Computed values

EAM (force field) run on TaPt in R-3m finished: ΔE relative to P4/mmm = -14.49 meV atom⁻¹